DFT results

| Formula | Case | Method | Remark | Result |
|---|---|---|---|---|
| BH3* → BH2* + H* on acac-precovered Rh(211) (1.7 acac/nm²) | 1.78 nm² cell, acac: acetylacetonate | RPBE//rev-vdW-DF2 | not checked against measurements; an adsorbed state may be short-lived | ΔrE for separately adsorbed species -0.32 eV |
| the reaction Hf(NH3)Br* → Hf(NH2)Br* + H* on Hf/N-terminated HfN(100) | - | r²SCAN+rVV10//rev-vdW-DF2 | this method puts whole depositions too far uphill | ΔrE for separately adsorbed species -1.98 eV |
| the reaction Ru(acac)2(CO)2* → Ru(acac)2(CO)* + CO* on Al-terminated RuAl(100) | acac: acetylacetonate | rev-vdW-DF2 | this method puts whole depositions too far uphill | ΔrE for separately adsorbed species -0.55 eV |
| fluorinated (-111)-oriented slab of monoclinic HfO2 with 18.3 × 10¹⁴ fluorine atoms per cm² | ligand transfer F* + TiCl4 → Cl* + TiFCl3, which hands Cl to a top Hf atom (originally bonded to 5 F and 3 O; already with 1 Cl in place of as many F), 1.31 nm² cell | ωB97M-V//r²SCAN+rVV10 | not checked against measurements; the ligand ends on another atom; the starting surface has a lower form; the surface is metastable, as it has a lower form | E(separated products) − E(most strongly bound state found) 1.30 eV |
| the reaction CH3CH2OH* → CH2CH2OH* + H* on Ru(0001) precovered with 4.9 C2H5 per nm² | 1.02 nm² cell | r²SCAN+rVV10//rev-vdW-DF2 | not checked against measurements; the layer has a lower arrangement that the search missed; the search may have missed a lower arrangement of the layer | ΔrE for separately adsorbed species 0.08 eV |
| amorphous SiO2 surface with 1.4 free OH/nm² | etch step (*O)SiF3 + HF(g) + NH3(g) → *OH + NH3(g) + SiF4(g) (HF breaking the last Si-O back bond, with NH3 as the proton's relay; once the site has reacted with 2 HF), at the Si that starts bonded to F at 1.56, F at 1.57, F at 1.58 and O at 1.59 Å, whose 1.59 Å bond breaks, 1.45 nm² cell | RPBE//r²SCAN+rVV10 | not checked against measurements; one patch of a glass that a learned potential made; one site of one small amorphous model; the product is barely a minimum; the surface is metastable, as it has a lower form | relative energy of the adsorbed product state (separated reactants = 0) -0.44 eV; E_des (both gaseous products together) 0.10 eV |
| CH3CHCCHCCHCH(a) → CH3CCCHCCHCH(a) + H(a) on CoSi2(110)-Co/Si | - | optB88-vdW//rev-vdW-DF2 | not checked against measurements | ΔrE for separately adsorbed species 0.84 eV |
| reaction SiHCl3* → SiHCl2* + Cl* on Si-terminated PtSi(011) (axes b < a < c) precovered with 3.8 CH2CHCH2 per nm² | 1.58 nm² cell | RPBE//rev-vdW-DF2 | not checked against measurements | ΔrE for separately adsorbed species -0.55 eV |
| the reaction SiF3CH3* → SiF2CH3* + F* on Pt(111) | - | rev-vdW-DF2 | not checked against measurements | ΔrE for separately adsorbed species 1.12 eV |
| step HCOOH* + F* → HCOO* + HF* on Mo(321) with a preadsorbed F coverage of 10.8 nm⁻² | 1.11 nm² cell | RPBE//rev-vdW-DF2 | not checked against measurements | ΔrE for separately adsorbed species 0.11 eV |
| loss of one H atom from adsorbed AlH(CH3)2Cl to the surface, forming Al(CH3)2Cl* and H*, on Al-terminated Ni2Al3(10-11) | - | RPBE//rev-vdW-DF2 | this method puts whole depositions too far uphill | ΔrE for separately adsorbed species 0.02 eV |
| otherwise hydrogen-covered (0001) surface of AlN in its (2 × 2) reconstruction with nitrogen adatoms | reaction SiH3* + H* → SiH4(g) (recombinative desorption) at an adatom and the nearest rest atom (N-SiH3 and Al-H), 1.00 nm² cell | ωB97M-V//r²SCAN+rVV10 | not checked against measurements | reaction energy including product desorption 3.57 eV; reaction energy to the adsorbed products, before desorption 2.92 eV; desorption energy of the gaseous product 0.64 eV |
| CH2CHCH2O(a) → CH2CHCHO(a) + H(a) on the Ni(111) facet | - | rev-vdW-DF2 | not checked against measurements | ΔrE for separately adsorbed species -0.44 eV |
| Si3H8* + I* → SiH3SiH2SiH2* + HI* on TaSi2(10-12) (Si termination, precovered with 6.5 I per nm²) | 1.53 nm² cell | optB88-vdW//rev-vdW-DF2 | not checked against measurements; the surface itself rearranges; an adsorbed state may be short-lived; it may split as it lands; the search may have missed a lower arrangement of the layer | ΔrE for separately adsorbed species 0.92 eV |
| reaction AlH2(N(CH3)2)* → AlH(N(CH3)2)* + H* on Al/Cu-terminated θ-CuAl2(101) | - | RPBE//rev-vdW-DF2 | this method puts whole depositions too far uphill | ΔrE for separately adsorbed species -0.06 eV |
| the reaction Ir(cod)(Cp)* + H* → Ir(cod)* + CpH* on Ir(211) | cod: 1,5-cyclooctadiene | optB88-vdW//rev-vdW-DF2 | this method puts whole depositions too far uphill; an adsorbate's ring lies on the surface, and has nearly left its metal | ΔrE for separately adsorbed species -1.58 eV |
| the reaction COOH* → CO* + OH* on Si/Ti-terminated C54-TiSi2(131) (axes a < b < c) | - | RPBE//rev-vdW-DF2 | not checked against measurements | ΔrE for separately adsorbed species -1.32 eV |
| a-Al3O3N | reaction Al-N + NH3 → Al-NH2 + H-N of one molecule with one Al-N bond, at one 2.04 Å bond picked as typical, with the attacked Al bonded to 4 O and 1 N, and the leaving N to 4 Al at angles of 108°, 117° and 124° to the bond | PBE0-D3(BJ) on r²SCAN+rVV10 geometries | the same calculation in r2SCAN+rVV10 missed its lab check on reaction energies; a learned potential made the glass; other bonds change too; the search is unsure in glasses with a metal; the molecule splits at another bond first | energy of reaction from the separated gas molecule and glass, negative when energetically favored 1.60 eV |
| reaction ZrCl4* + AlH3* → AlH3Cl* + ZrCl3* on D0₂₃-structured ZrAl3(110) with Al termination | - | optB88-vdW//rev-vdW-DF2 | this method puts whole depositions too far uphill | ΔrE for separately adsorbed species 0.84 eV |
| otherwise hydrogen-terminated Si(001)-2×1 surface | reaction Ge2H5* + H* → GeH2* + GeH4(g) (elimination from an adsorbed fragment; the group's GeH3 leaves with the other site's H, and its Ge atom bonds to that site) at the two atoms of one dimer (Ge-Ge2H5 and Ge-H), 2.36 nm² cell | HSE06-D3(BJ)//r²SCAN+rVV10 | not checked against measurements; other bonds change too | energy of the separated products relative to the initial state 1.71 eV; reaction energy to the adsorbed products, before desorption 1.38 eV; desorption energy of the gas-phase product 0.34 eV |
| SiCl4* scission to SiCl3* + Cl* on Si-terminated Mo3Si (110) precovered by 4.4 Cl nm⁻² | 1.35 nm² cell | RPBE//rev-vdW-DF2 | not checked against measurements | ΔrE for separately adsorbed species -0.82 eV |
| bare Co(0001) | reaction ZnEt2 → ZnEt* + Et* (dissociative adsorption), 0.84 nm² cell | r²SCAN+rVV10 | not checked against measurements | E(product) − E(separated reactants) -2.31 eV |
| otherwise H-covered Si(110) | reaction BH3(g) → BH2* + H* (dissociative adsorption) at two top atoms that face each other across a trough (bare Si and bare Si), 1.25 nm² cell | rev-vdW-DF2//r²SCAN+rVV10 | not checked against measurements | E(product) − E(separated reactants) -2.23 eV |
| a-SiBCN (8 at.% H, Si28B24N54C8H10 supercell) | reaction Si-N + CH3OH → Si-OCH3 + H-N of one molecule with one Si-N bond, at one 1.77 Å bond picked for a low transition state, with the attacked Si bonded to 3 N and 1 C, and the leaving N to 1 H, 1 B and 1 Si at angles of 108° and 146° to the bond | rev-vdW-DF2 on r²SCAN+rVV10 geometries | the same calculation in r2SCAN+rVV10 missed its lab check on reaction energies; the glass is a bond-switching model; other bonds change too; this glass's gap and easiest reactions may be those of defects | energy of reaction from the separated gas molecule and glass, negative when energetically favored -1.50 eV |
| cleavage of cyclo[C(CH3)(SiCl2)CHCHCHCH]* to cyclo[C(CH3)(SiCl)CHCHCHCH]* + Cl* on HfSi(210), Si termination, with axis lengths b < c < a | - | r²SCAN+rVV10//rev-vdW-DF2 | not checked against measurements | ΔrE for separately adsorbed species -0.52 eV |
| SiH3Cl* scission to SiH3* + Cl* on Si-terminated NiSi2 (111) precovered by 9.5 Cl nm⁻² | 1.15 nm² cell | RPBE//rev-vdW-DF2 | not checked against measurements; the surface itself rearranges; the layer rearranges into a higher form than its reference, and a lower one may exist | ΔrE for separately adsorbed species 2.61 eV |
| reaction Sc(MeCp)3* + H* → Sc(MeCp)2* + MeCpH* on Sc/Si-terminated ScSi(010) (axes c < a < b) | MeCpH: 1-methylcyclopentadiene | r²SCAN+rVV10//rev-vdW-DF2 | this method puts whole depositions too far uphill; an adsorbed state has a lower form, perhaps behind a barrier | ΔrE for separately adsorbed species -0.29 eV |
| hydroxyl-terminated hexagonal La2O3(0001) with a surface OH density of 10.0 nm⁻² | reaction OH* + NH3 → NH2* + H2O (surface group's replacement), 1.20 nm² cell | RPBE//r²SCAN+rVV10 | not checked against measurements; the product isn't quite the equation's | reaction energy from separated reactants to separated products 1.35 eV; energy change from separated reactants to products still adsorbed on the surface 1.15 eV; desorption energy of the gaseous product 0.20 eV |
| the reaction AlClF2* → AlF2* + Cl* on Al-terminated NiAl(100) | - | RPBE//rev-vdW-DF2 | this method puts whole depositions too far uphill | ΔrE for separately adsorbed species -0.01 eV |
| organosilicate glass (SiCOH) with CH2 as a quarter of its bridges (modelled as Si32C16O48H32) | reaction Si-C + CH3OH → Si-OCH3 + H-C of one molecule with one Si-C bond, at one 1.86 Å bond picked for a low transition state, with the attacked Si bonded to 3 O and 1 C, and the leaving C to 2 H and 2 Si at angles of 108°, 111° and 114° to the bond | rev-vdW-DF2 on r²SCAN+rVV10 geometries | the same calculation in r2SCAN+rVV10 missed its lab check on reaction energies; the glass is a bond-switching model | energy of reaction from the separated gas molecule and glass, negative when energetically favored -0.78 eV |
| amorphous Si3N4 with 4.3 NH2 and 4.3 NH per nm² | etch step (*N)3Si(NH2) + HF(g) → (*N)3SiF + NH3(g) (HF replacing NH2, with a neighbouring group of the surface as the proton's relay), at the Si that starts bonded to N at 1.72, N at 1.75, N at 1.77 and N at 1.77 Å, whose 1.72 Å bond breaks, 1.16 nm² cell | HSE06-D3(BJ)//r²SCAN+rVV10 with a ωB97M-V cluster correction | not checked against measurements; its edge-sharing tetrahedra may be unusually reactive; one patch of a glass that a learned potential made; one site of one small amorphous model; the surface is metastable, as it has a lower form | reaction energy from separated reactants to separated products -1.00 eV; relative energy of the adsorbed product state (separated reactants = 0) -1.23 eV; desorption energy of the gas-phase product 0.23 eV |
| otherwise adsorbate-free Ge(001)-(2×1) | reaction H* + H* → H2(g) (recombinative desorption) at facing atoms of two dimer rows (Ge-H and Sn-H), 2.56 nm² cell | HSE06-D3(BJ)//r²SCAN+rVV10 | not checked against measurements | reaction energy including product desorption 0.42 eV; reaction energy to the adsorbed products, before desorption 0.42 eV; desorption energy of the gaseous product 0.01 eV |